First-principles data

amorphous In-Ga-Zn oxide (In:Ga:Zn = 3:2:1), O atom (neighbours In at 2.08 Å (which has 4 O), In at 2.10 Å (6 O), In at 2.11 Å (5 O), In at 2.23 Å (6 O); 2.82 Å from the defect) at an O vacancy (charge +2; the missing O was bonded to 4 In; nearest metals In at 2.4 Å, In at 2.6 Å, In at 2.6 Å, In at 2.7 Å and Ga at 3.8 Å)
functional: LAK ΔSCF on r2SCAN geometries
remark: not checked against measurements; a learned potential made the glass; without the cell's charged background, about 0.2 eV higher per unit of positive charge
O 1s core-level binding energy shift relative to the O average in the defect-free film: 0.00 eV

amorphous Al2O3 on amorphous InGaZnO4, O atom (bonded to 3 Al at 1.81 to 1.98 Å; 4.8 Å from the defect's centre; 1.0 Å into the amorphous Al2O3 from the interface) at an O vacancy (charge 0; 2.0 Å into the amorphous Al2O3 from the interface) in a stack
functional: HSE06 ΔSCF
remark: atoms' shifts narrowly missed their lab check; one small model of the interface; includes a wider rearrangement of the stack; the band offset between the layers probably has the wrong sign
O 1s chemical shift from the average binding energy in the bulk-like region of the amorphous InGaZnO₄ in the absence of the defect: 1.09 eV

1L WSe₂ covered by amorphous Al₂O₃, O atom (bonded to 4 Al at 1.78 to 2.05 Å; 3.1 Å into the amorphous Al2O3 from the interface) in a stack
functional: HSE06 ΔSCF on HSE06+D3(BJ) geometries
remark: atoms' shifts narrowly missed their lab check; one small model of the interface
O 1s binding energy shift relative to the average inside the amorphous Al₂O₃: -0.52 eV

monoclinic zirconia [P2₁/c, No. 14], oxygen self-interstitial neighboring the oxygen self-interstitial, charge -2, atom: O with 3 Zr at 2.08 to 2.28 Å and 4 O at 2.40 to 2.62 Å, 2.4 Å from the defect
functional: r2SCAN ΔSCF
remark: such values missed their lab check
O 1s core-level shift relative to the same site in the perfect crystal: -0.92 eV
O 1s binding energy minus its site-averaged value in the defect-free lattice: -1.15 eV
initial-state term of ΔE_B(O 1s) (defective minus perfect crystal, same site): -0.77 eV
core-hole screening component of the oxygen 1s XPS chemical shift vs. the same crystallographic site in the defect-free crystal: -0.15 eV

amorphous InGaZnO4 (cooled at 270 K/ps), O atom (neighbours Ga at 1.87 Å (which has 4 O), In at 2.07 Å (5 O), In at 2.14 Å (5 O); 2.31 Å from the defect) at an O vacancy holding one H (charge +1; as H on metal; the missing O was bonded to 2 In and 1 Ga; nearest metals Ga at 1.9 Å, In at 2.1 Å, In at 2.5 Å, Ga at 3.5 Å and In at 3.5 Å)
functional: r2SCAN ΔSCF
remark: not checked against measurements; a learned potential made the glass; without the cell's charged background, about 0.2 eV higher per unit of positive charge
O 1s core-level binding energy shift relative to the O average in the defect-free film: 0.53 eV

2H-MoS2 [P63/mmc], N on S's site next to O on S's site, 2H polytype, at the measured lattice, charge -1, atom: O with 3 Mo at 2.08 Å and 1 N at 2.39 Å, part of the defect
functional: PBEsol ΔSCF on r2SCAN geometries
remark: such values missed their lab check
O 1s XPS chemical shift vs. O on the S site (q = 0): -0.68 eV

amorphous In-Ga-O with In:Ga = 1:1, O atom (neighbours Ga at 1.85 Å (which has 6 O), Ga at 1.96 Å (5 O), In at 2.01 Å (5 O); 2.88 Å from the defect) at an O vacancy holding one H (charge -1; as H on metal; the missing O was bonded to 1 In and 2 Ga; nearest metals Ga at 1.9 Å, Ga at 2.1 Å, In at 2.2 Å, In at 3.5 Å and Ga at 3.7 Å)
functional: HSE06 ΔSCF on r2SCAN geometries
remark: not checked against measurements; a learned potential made the glass; metals trap two of the electrons, and in HSE06 such forms are almost never as stable as charge +1; without the cell's charged background, about 0.2 eV higher per unit of positive charge
O 1s core-level binding energy shift relative to the O average in the defect-free film: -0.38 eV

HfZrO₄ (HZO) [Pc, No. 7], rhodium atom occupying a hafnium lattice site, polar orthorhombic phase, Hf and Zr in alternate (001) planes, charge -1, atom: O with 1 Hf at 2.02 Å and 2 Zr at 2.02 to 2.14 Å, 2.9 Å from the defect
functional: HSE06 ΔSCF on r2SCAN geometries
remark: such values missed their lab check
O 1s core-level shift relative to the same site in the perfect crystal: -0.72 eV
O 1s binding energy minus its site-averaged value in the defect-free lattice: -0.47 eV

hexagonal lanthanum oxide, silicon atom occupying a lanthanum lattice site neighboring a lanthanum vacancy, charge -2, atom: O with 1 Si at 1.64 Å and 3 La at 2.55 to 3.21 Å, 1.6 Å from the defect
functional: PBEsol ΔSCF on r2SCAN geometries
remark: such values missed their lab check
O 1s core-level shift relative to the same site in the perfect crystal: 0.54 eV
O 1s binding energy minus its site-averaged value in the defect-free lattice: 0.67 eV

amorphous Ga-Zn-O with Ga:Zn = 5:1, O atom (neighbours Ga at 1.83 Å (which has 5 O), Ga at 1.90 Å (4 O), Zn at 1.99 Å (4 O); 1.79 Å from the defect) at an O vacancy holding one H (charge -1; as H on metal; the missing O was bonded to 2 Ga and 2 Zn; nearest metals Ga at 1.4 Å, Ga at 1.7 Å, Ga at 2.1 Å, Ga at 3.0 Å and Ga at 3.6 Å)
functional: HSE06 ΔSCF on r2SCAN geometries
remark: not checked against measurements; a learned potential made the glass; metals trap two of the electrons, and in HSE06 such forms are almost never as stable as charge +1; without the cell's charged background, about 0.2 eV higher per unit of positive charge
O 1s core-level binding energy shift relative to the O average in the defect-free film: -1.18 eV

Si₀.₅Ge₀.₅(100)-(2×1) slab whose dimer atoms each carry one H, O atom (in ClOS; bonded to S, and to Si of the surface) of reacted SOCl2 (split into ClOS (on Si) and Cl (on Ge)), adsorbed at an areal density of 0.82/nm²
functional: HSE06 ΔSCF on r2SCAN+rVV10 geometries
remark: not checked against measurements; one random arrangement of the alloy; other products may be lower
O 1s core-level shift with respect to S-bound O in gaseous SOCl₂: -2.23 eV

clean Ge(100)-p(2×2) surface with asymmetric dimers, O atom (bonded to 3 Ge of the surface) of reacted O3 (split into O (on Ge) and O2 (on Ge)), adsorbed at an areal density of 0.78/nm²
functional: HSE06 ΔSCF on r2SCAN+rVV10 geometries
remark: not checked against measurements; other products may be lower
O 1s core-level shift with respect to O bound to another O in gaseous O₃: -6.08 eV

HfO2/SiO2 on Si0.75Ge0.25(001) strained to Si, O atom (bonded to 1 Si at 1.59 Å and 1 Hf at 2.01 Å with an angle of 160°; 0.1 Å into the amorphous HfO2 from the SiO2/HfO2 interface nearest the channel's lower face) in a stack
functional: PBEsol ΔSCF on HSE06 geometries
remark: atoms' shifts narrowly missed their lab check; one small model of the interface; the alloy is an ordered stand-in; includes this model's interface dipole
O 1s BE shift (vs. mean line inside the a-SiO₂ on top of the channel): -0.96 eV
initial-state O 1s CLS vs. the mean line inside a-SiO₂ on the upper channel face: -0.41 eV
core-hole screening component of the oxygen 1s XPS shift from the mean peak position inside the amorphous SiO₂ covering the channel's top face: -0.55 eV

Al₂O₃ layer on the (0001) surface of Al₀.₂₅Ga₀.₇₅N, O atom (bonded to 2 Al at 1.71 to 1.72 Å with an angle of 137°; 5.1 Å from the defect's centre; 1.5 Å into the amorphous Al2O3 from the interface at the N face (000-1) of Al0.25Ga0.75N) at an O vacancy (charge 0; 1.1 Å into the amorphous Al2O3 from the interface at the N face (000-1) of Al0.25Ga0.75N) in a stack
functional: HSE06 ΔSCF
remark: atoms' shifts narrowly missed their lab check; one small model of the interface; the glass has partly ordered; atoms move off their sites
O 1s chemical shift from the average binding energy in the bulk-like region of the amorphous Al₂O₃ in the absence of the defect: -1.27 eV

amorphous Al₂O₃ surface at a coverage of 7.2 F atoms per nm², O atom (bonded to H and C; donating an H bond to F) of intact adsorbed acetic acid, adsorbed at an areal density of 0.90/nm²
functional: HSE06 ΔSCF on r2SCAN+rVV10 geometries
remark: not checked against measurements; one small patch, and a learned potential made the glass; the surface is metastable, as it has a lower form
O 1s core-electron binding energy shift (ΔCEBE) relative to the O with bonded neighbours H and C in AcOH vapour: 1.06 eV

a-In–Ga–Zn–O with cation ratio In:Ga:Zn = 4:2:3, O atom (neighbours Zn at 1.98 Å (which has 4 O), Zn at 2.03 Å (4 O), In at 2.15 Å (5 O), In at 2.28 Å (4 O); 2.82 Å from the defect) at an O vacancy (charge 0; the missing O was bonded to 2 In and 2 Zn; nearest metals In at 2.1 Å, Zn at 2.1 Å, Zn at 2.6 Å, In at 3.2 Å and In at 3.5 Å)
functional: LAK ΔSCF on r2SCAN geometries
remark: not checked against measurements; a learned potential made the glass; it may ionize in a larger cell; includes a lasting rearrangement of the glass
O 1s core-level binding energy shift relative to the O average in the defect-free film: -0.21 eV

bare (0001)-oriented ruthenium surface, O atom (in C5H7O2; bonded to C, and to Ru of the surface; O-C 1.31 Å, O-surface Ru 2.03 Å) of the adsorbed product of the step Cu(acac)2 → Cu(acac)* + acac*, adsorbed at an areal density of 0.99/nm²
functional: r2SCAN ΔSCF on r2SCAN+rVV10 geometries
remark: not checked against measurements; the product may have lower forms
O 1s BE shift from O with 2 bonded H neighbors in H₂O vapor (WF of the adsorbate-free surface added): -4.31 eV
O 1s BE shift due to initial-state effects, relative to O with bonds to 2 H in H₂O vapor, with the adsorbate-free surface's WF added: 0.93 eV
core-hole screening part of ΔE_B(O 1s) relative to O coordinated by 2 H in H₂O(g), with the adsorbate-free work function Φ added: -5.24 eV

HfO₂(-111) (monoclinic, hydroxylated, 2.3 terminal OH nm⁻² + 2.3 bridging OH nm⁻²), O atom (bonded to O and 2 Hf of the surface) of adsorbed atomic O, adsorbed at an areal density of 0.76/nm²
functional: r2SCAN ΔSCF on r2SCAN+rVV10 geometries
remark: not checked against measurements; less sure, as electrons probably drifted into a level that the hole pulls down
O 1s CLS relative to O coordinated to 2 H in an isolated H₂O molecule: -2.47 eV
screening term in ΔE_B(O 1s) relative to O bound to 2 H in H₂O(g): -4.06 eV

amorphous Ga-Zn-O with Ga:Zn = 2:1, O atom (of a hydroxyl; neighbours Ga at 2.00 Å (which has 3 O), Ga at 2.03 Å (5 O); H at 0.967 Å; 0.97 Å from the defect) at interstitial H (charge -1; as a hydroxyl; nearest metals Ga at 2.5 Å, Ga at 2.5 Å, Zn at 2.6 Å, Zn at 2.7 Å and Ga at 3.1 Å)
functional: r2SCAN ΔSCF
remark: a learned potential made the glass; metals trap two of the electrons, and in HSE06 such forms are almost never as stable as charge +1; includes a lasting rearrangement of the glass; without the cell's charged background, about 0.2 eV higher per unit of positive charge
O 1s core-level binding energy shift relative to the O average in the defect-free film: 0.59 eV

bare Ta(110), O atom (bonded to H and C, and to 2 Ta of the surface) of intact adsorbed MeOH, coverage 0.81 per nm²
functional: PBEsol ΔSCF on r2SCAN+rVV10 geometries
remark: not checked against measurements; at best metastable, as a reacted form is lower
core-level O 1s binding-energy shift (relative to O bonded to H and C in gaseous MeOH, after adding the adsorbate-free surface's work function): -0.43 eV

Si(001)/SiO₂/HfO₂ stack, O atom (bonded to 2 Si at 1.63 to 1.64 Å with an angle of 124°; 1.7 Å into the amorphous SiO2 from the SiO2/HfO2 interface nearest the channel's lower face) in a stack
functional: r2SCAN ΔSCF on HSE06 geometries
remark: atoms' shifts narrowly missed their lab check; one small model of the interface
O 1s BE shift (vs. mean line inside the a-SiO₂ on top of the channel): 0.29 eV

dehydrated amorphous SiO₂ surface exposing strained silicon atoms and bearing 1.4 free OH groups per square nanometer, O atom (in C5H9O2; bonded to C; accepting an H bond from O) of reacted tBuCOOH (split into C5H9O2 (on Si) and H (on O)), adsorbed at an areal density of 0.69/nm²
functional: PBEsol ΔSCF on r2SCAN+rVV10 geometries
remark: not checked against measurements; one small patch, and a learned potential made the glass; the surface is metastable, as it has a lower form; other products may be lower
core-level O 1s binding-energy shift (relative to O bonded to C in gaseous tBuCOOH): 0.15 eV

a-In–Ga–Zn–O with cation ratio In:Ga:Zn = 2:2:1, O atom (neighbours Ga at 1.90 Å (which has 3 O), In at 2.14 Å (5 O), In at 2.14 Å (5 O); 2.89 Å from the defect) at interstitial H (charge -1; as H on metal; nearest metals Ga at 1.6 Å, In at 2.5 Å, Zn at 3.3 Å, Zn at 3.3 Å and In at 3.3 Å)
functional: LAK ΔSCF on r2SCAN geometries
remark: not checked against measurements; a learned potential made the glass; usually not the lowest form at this charge; without the cell's charged background, about 0.2 eV higher per unit of positive charge
O 1s core-level binding energy shift relative to the O average in the defect-free film: -0.38 eV

cubic yttrium oxide, antimony atom occupying an yttrium lattice site, charge -2, on the Y site with 6 O at 2.25 to 2.33 Å, atom: O with 3 Y at 2.12 to 2.22 Å, 3.4 Å from the defect
functional: PBEsol ΔSCF on r2SCAN geometries
remark: such values missed their lab check
ΔE_B(O 1s) relative to the perfect crystal: -1.25 eV

amorphous HfO2 between TiN(001) electrodes with 5.2 more O per nm², O atom (bonded to 1 Ti at 1.96 Å and 2 Hf at 2.09 to 2.24 Å; 2.3 Å from the defect's centre; 2.1 Å into the amorphous HfO2 from the electrode's outer plane) at an O vacancy (2.1 Å into the amorphous HfO2 from the electrode's outer plane) in a stack
functional: PBEsol ΔSCF on r2SCAN geometries
remark: atoms' shifts narrowly missed their lab check; one small model of the interface; the stack has a lower, rebuilt form; the shift's zero is unsure by a few tenths of an eV
O 1s XPS chemical shift from the mean binding energy 3–5.5 Å from the metal electrode in defect-free amorphous HfO₂: 0.45 eV
initial-state binding-energy shift ΔE_init of O 1s w.r.t. the site average in pristine a-HfO₂ at a distance of 3 to 5.5 Å from the metal: 0.88 eV
final-state (screening) contribution to the O 1s binding-energy shift with respect to the mean peak position 3–5.5 Å from the metal in amorphous HfO₂ without the defect: -0.43 eV

a-ZrO₂-coated a-Al₂O₃, O atom (bonded to 3 Al at 1.77 to 1.85 Å; 2.4 Å from the defect's centre; 3.7 Å into the amorphous Al2O3 from the interface) at an O vacancy (charge 0; 3.1 Å into the amorphous Al2O3 from the interface) in a stack
functional: PBEsol ΔSCF on HSE06 geometries
remark: atoms' shifts narrowly missed their lab check; one small model of the interface; includes a wider rearrangement of the stack
change in the same atom's O 1s binding energy on introducing the defect: 0.03 eV
ΔE_B^initial(O 1s) vs. the same atom without the defect: 0.22 eV
final-state component of the O 1s CLS vs. the same atom in the defect-free cell: -0.19 eV

Si(100)-(2×1):Cl with Cl–Si–Si–Cl dimers, O atom (in C7H6O; bonded to C, and to Si of the surface) of reacted benzaldehyde (inserted into a surface Si-Si bond), adsorbed at an areal density of 0.85/nm²
functional: HSE06 ΔSCF on r2SCAN+rVV10 geometries
remark: not checked against measurements; other products may be lower
core-level O 1s binding-energy shift (relative to O bonded to C in gaseous benzaldehyde): -0.11 eV

bare (111)-oriented aluminum surface, O atom (in ClMoO2; bonded to Mo, and to Al of the surface; one of 2 alike) of the adsorbed product of the step MoO2Cl2 → MoO2Cl* + Cl*, adsorbed at an areal density of 0.91/nm²
functional: PBEsol ΔSCF on r2SCAN+rVV10 geometries
remark: not checked against measurements; not fully relaxed in its magnetic state; the product may have lower forms
O 1s XPS chemical shift referenced to O bonded to Mo in the free MoO₂Cl₂ molecule after addition of the adsorbate-free surface's work function: -4.38 eV

amorphous In-Zn-O with In:Zn = 1:1, O atom (neighbours Zn at 1.93 Å (which has 4 O), In at 2.08 Å (5 O), Zn at 2.12 Å (4 O), In at 2.24 Å (6 O); 2.93 Å from the defect) at an O vacancy (charge +2; the missing O was bonded to 1 In and 3 Zn; nearest metals Zn at 2.3 Å, Zn at 2.3 Å, Zn at 2.5 Å, In at 2.5 Å and Zn at 3.0 Å)
functional: HSE06 ΔSCF on r2SCAN geometries
remark: not checked against measurements; a learned potential made the glass; without the cell's charged background, about 0.2 eV higher per unit of positive charge
O 1s core-level binding energy shift relative to the O average in the defect-free film: 0.17 eV

wurtzite ZnO [P63mc], S on O's site next to S on O's site, charge +2, atom: O with 4 Zn at 1.86 to 2.03 Å, 3.3 Å from the defect
functional: r2SCAN ΔSCF
remark: such values missed their lab check
ΔE_B(O 1s) relative to the perfect crystal: 0.93 eV
initial-state term of ΔE_B(O 1s) (defective minus perfect crystal): 0.96 eV
core-hole screening component of the oxygen 1s XPS chemical shift vs. the defect-free crystal: -0.03 eV

amorphous In-Ga-O with In:Ga = 2:1, O atom (neighbours Ga at 1.91 Å (which has 4 O), Ga at 1.92 Å (4 O), In at 2.24 Å (6 O), In at 2.26 Å (6 O)), melt-quench model no. 1, without defects
functional: HSE06 ΔSCF on r2SCAN geometries
remark: not checked against measurements; a learned potential made the glass
O 1s core-level binding energy shift relative to the O average in the defect-free film: 0.96 eV

orthorhombic Hf0.5Zr0.5O2(100) on amorphous SiO2, O atom (bonded to 2 Hf at 2.08 to 2.23 Å and 2 Zr at 2.14 to 2.27 Å; 2.6 Å from the defect's centre; 5.1 Å into the orthorhombic Hf0.5Zr0.5O2 from the interface) at an O vacancy (charge +2; 5.7 Å into the orthorhombic Hf0.5Zr0.5O2 from the interface) in a stack
functional: r2SCAN ΔSCF on HSE06 geometries
remark: atoms' shifts narrowly missed their lab check; one small model of the interface; the alloy is an ordered stand-in; atoms move off their sites; the defect has rebonded away from its first site
core-level O 1s binding-energy shift (relative to the mean line inside the orthorhombic Hf0.5Zr0.5O2 without the defect): 0.46 eV